We ran rev-vdW-DF2 on Co(iPr-dad)2 adsorbed on Co/Si-terminated CoSi(100) precovered with 10.2 H per nm² (1.56 nm² cell, iPr-dad: 1,4-diisopropyl-1,4-diazabutadiene) (remark: this method missed its lab check on clean surfaces) and found that its adsorption energy E_ads (negative = bound) is -1.31 eV.
We ran PBEsol on an isolated Nb atom adsorbed on the basal plane of single-layer 1T-SnS2 (including reactions with the surface) (remark: the same calculation in r2SCAN+rVV10 missed its lab check; it reacts with the surface, and a lower structure may well be missing; the program warned about an electronic state) and found that its energy required to remove the adatom from the surface to vacuum as a free atom is 6.86 eV.
When the reaction Br(g) → Br(surface) on initially bare Si-Co-Si-trilayer-terminated CoSi2(111) after adsorption of 0.9 Br per nm² (lateral cell area of 1.10 nm²) is calculated with r2SCAN+rVV10 (remark: not checked against measurements), the cumulative average reaction energy up to this coverage, starting from zero is -3.06 eV.
We ran r²SCAN on NiSi2 (#225) (CaF2 prototype, tensile axis ∥ [111], all other σij = 0) and found that its elastic strain energy per atom under a tensile strain of 15% is 138.2 meV per atom, its elastic strain energy per atom under a tensile strain of 17.5% is 176.2 meV per atom, its elastic strain energy per atom under a tensile strain of 20% is 216.3 meV per atom, its elastic strain energy per atom under a tensile strain of 22.5% is 258.9 meV per atom and its elastic strain energy per atom under a tensile strain of 25% is 304.1 meV per atom.
When three-coordinated Si defect (2 × Si, 1 × O neighbors) near the interface of Si(001) with Al2O3 (0.6 Å into the Si from interface 2, the lower (001) face of Si against Al2O3, total charge 0, reaction: Si• + H2 → Si-H + H) is calculated with r²SCAN (remark: one path at one site in one model; the same calculation in HSE06 missed its lab check), the reaction energy at infinite separation of reactants and products is 1.16 eV.
When an O atom (bonded to C, and to Pt of the surface) of intact adsorbed acetic acid on pristine Pt(111) (0.94 nm⁻² coverage) is calculated with PBEsol ΔSCF on r2SCAN+rVV10 geometries (remark: not checked against measurements), the ΔBE(O 1s) vs. O bonded to C in AcOH(g) (adsorbate-free surface work function Φ added) is -0.57 eV.
We ran r²SCAN on Ta substituting for Al at the Σ5 (310)[001] symmetric tilt grain boundary in IrAl with the CsCl structure (lowest-energy site, one solute atom per 0.85 nm²) and found that its nearest Ir neighbor distance of the Ta solute is 2.72 Å, its nearest Al neighbor distance of the Ta solute is 3.03 Å, its Bader charge of the Ta solute is 1.71 e and its Voronoi polyhedral volume of the Ta solute atom is 16.2 Å³.
When substitutional Nb on the Ru site in amorphous Ru50Zr50 (mean of the per-site values) is calculated with r²SCAN (remark: this method missed its lab check; a learned potential made the glass; some hops differ from the host atom's; sites were chosen for an easy hop of the host's atom), the excess activation energy of vacancy-mediated hopping over Ru's own (hop barrier difference less vacancy binding) is 0.59 eV.
We ran PBEsol on HSE06 geometries on the complex formed by a Si-on-Ga substitution and a vacant Ga site in zinc-blende AsGa (charge -1, spin 1/2, about C1 symmetry, nucleus: As with 3 Ga at 2.45 Å, with the most spin) (remark: rough, as it's sensitive to the k-mesh) and found that its ⁷⁵As NQCC is 33.3 MHz.
When Hacac adsorbed on Al/Cu-terminated η2-CuAl(001) (axes b < c < a) (Hacac: acetylacetone (enol)) is calculated with rev-vdW-DF2, the minimum bond length from adsorbed-species oxygen to surface aluminum is 1.83 Å, the minimum bond length from adsorbed-species carbon to surface aluminum is 2.10 Å, the longest C-C bond length in the adsorbate is 1.52 Å and the longest intra-adsorbate C-O bond length is 1.52 Å.
When an O atom (bonded to 3 In and 1 Zn at 1.91 to 2.46 Å) in amorphous InGaZnO_x (In/Ga/Zn molar ratio 3/1/1) (melt-quench model no. 6, without defects) is calculated with r2SCAN with semicore states (remark: such values missed their lab check; a learned potential made the glass; the sign means little, as η is near 1), the NQCC C_Q for ¹⁷O is -3.10 MHz.
We ran RPBE on Th diffusion along the coincidence interface of Ir(111) with N-terminated wurtzite AlN(000-1) (4:3 coincidence cell, rotation angle 30°, AlN strained by 1% and 1%) (remark: the same calculation in r2SCAN missed its lab check; an idealized interface; may depend on the cell's width) and found that its activation energy for diffusion along [-101] (including any defect formation energy) is 2.93 eV, its activation energy for diffusion along [1-21] (including any defect formation energy) is 2.93 eV, its activation energy in the easiest direction minus the bulk value is 0.07 eV and its minimum Qgb plus segregation energy, relative to lattice diffusion is -4.08 eV.
When the complex formed by a vacant Zr site and H in an interstitial position in zircon-type O4SiZr (charge -1, C1 symmetry, local vibrational mode: the 2nd highest of 3, mainly a stretch of Si-O, in a phonon gap) is calculated with RPBE at r2SCAN's lattice (remark: its lab check passed, but had no case like this), the mode frequency (harmonic) is 752 cm^-1.
When CCC* dissociation into C2* and C* on the Al/Co-terminated CoAl(110) surface is calculated with optB88-vdW//rev-vdW-DF2 (remark: not checked against measurements; the program warned about an electronic state), the ΔE of reaction with adsorbates at infinite separation is -0.14 eV.
We ran rev-vdW-DF2 on subsurface F_i in W(110) (least strongly bound atom of the F adlayer (10.5 nm⁻², 6 per cell), lowest-energy site at a depth of up to 2.15 Å, other adatoms remaining on the surface) and found that its wavenumber ν̃ of the lowest of three localised fluorine vibrations in a static lattice is 259 cm^-1, its wavenumber ν̃ of the second highest of three localised fluorine vibrations in a static lattice is 446 cm^-1 and its F local vibrational mode (LVM) frequency, highest of three, host frozen is 543 cm^-1.
When PH3* dissociating to PH2* + H* on Al/Cu-terminated θ-CuAl2(101) is calculated with harmonic transition-state theory on r2SCAN+rVV10//rev-vdW-DF2 (remark: the same calculation in rev-vdW-DF2 missed its lab check on barriers), the 200 °C forward rate constant, log10(k/s⁻¹) is 7.3, the 300 °C forward rate constant, log10(k/s⁻¹) is 8.3, the 400 °C forward rate constant, log10(k/s⁻¹) is 9.0, the log10 of the site-normalized backward rate constant in s⁻¹ at unit coverages, 300 °C is 2.9 and the common logarithm of the reaction probability per molecule striking the surface from the gas at 300 °C is -1.0.